Computed values

According to DFT (r2SCAN), orthorhombic AuInGeS3 (Cmcm) has a distance to the next valence band of 0.26 eV.